Calculated properties

* NaCoAsO4 (R-3): r²SCAN+U energy above hull 0.0 meV/atom, density 3.83 g/cm³
* tetragonal In$_{5}$CoHf (P4/mmm, no. 123): DFT (r2SCAN) resistivity times mean free path along worst axis 31.6 ×10⁻¹⁶ Ω m²
* monoclinic Mn$_{2}$TlS$_{4}$ (P2/m, no. 10): DFT (r2SCAN) formation energy -0.75 eV/atom
* C8H7BF3K (Pca21): r²SCAN+rVV10 bulk over shear modulus 1.91, longitudinal sound speed 3.41 km/s, transverse sound speed 1.89 km/s, mean sound speed 2.10 km/s, Debye temperature 279 K, minimum lattice thermal conductivity 0.79 W/(m K)
* orthorhombic ZnZrY (Cmcm, no. 63): DFT (r2SCAN) resistivity times mean free path along worst axis 20.0 ×10⁻¹⁶ Ω m²
* triclinic AlPSeS$_{3}$ (P1, no. 1): DFT (r2SCAN) formation energy -0.63 eV/atom
* rhombohedral Mn$_{15}$NiO$_{32}$ (R-3m, no. 166): r²SCAN+U formation energy -1.70 eV/atom
* Rb2Cu2NiCl6 (P-1): r²SCAN+U+rVV10 nearest neighbours (Cu–Cl) 2.17 Å, nearest neighbours (Ni–Cl) 2.40 Å, nearest neighbours (Rb–Cl) 3.22 Å
* orthorhombic Ga$_{2}$MoTi$_{3}$ (Cmmm, no. 65): DFT (r2SCAN) nearest neighbours (Ti–Ga) 2.65 Å, nearest neighbours (Ti–Mo) 2.73 Å
* rhombohedral ZrMg$_{2}$BiO$_{6}$ (R3, no. 146): hybrid DFT (HSE06) calculated least direct gap 2.55 eV, calculated band gap with spin-orbit coupling 1.01 eV
* monoclinic KCsGeS$_{3}$ (C2/m, no. 12): r²SCAN+rVV10 field gradient Vzz (Cs) 4.72 ×10²¹ V/m², field gradient's asymmetry (Cs) 0.25, quadrupole coupling size (Cs) 0.392 MHz, highest NQR line (Cs) 0.083 MHz, field gradient Vzz (K) -0.93 ×10²¹ V/m², field gradient's asymmetry (K) 0.39
* Cs2LiNpBr6 (Fm-3m): r²SCAN+rVV10 effective density of valence states at 300 K 7.1e+20 per cm³, distance to the next valence band of its spin 0.00 eV, distance to the valence top of the other spin 1.97 eV
* monoclinic In$_{5}$RbI$_{6}$ (C2/m, no. 12): r²SCAN+rVV10 energy above hull 59 meV/atom, cohesive energy 2.56 eV/atom, density 4.67 g/cm³, formation energy with spin-orbit coupling -0.645 eV/atom
* triclinic CdCuAg$_{2}$Cl$_{6}$ (P1, no. 1): r²SCAN+U nearest neighbours (Cu–Cl) 2.30 Å, nearest neighbours (Cd–Cl) 2.51 Å, nearest neighbours (Ag–Cl) 2.57 Å
* cubic Au$_{3}$Ni$_{4}$YO$_{12}$ (Im-3, no. 204): r²SCAN+U plasma frequency 2.46 eV, rms Fermi velocity 3.82 ×10⁵ m/s, resistivity times mean free path 33.9 ×10⁻¹⁶ Ω m², spin polarisation of current 100 %
* rhombohedral Sr$_{2}$CaP$_{2}$O$_{8}$ (R-3m, no. 166): DFT (r2SCAN) shear modulus 50.9 GPa, Young's modulus 131 GPa, Poisson ratio 0.28, density 4.18 g/cm³, hydrostatic bulk modulus 101 GPa, universal anisotropy index 0.26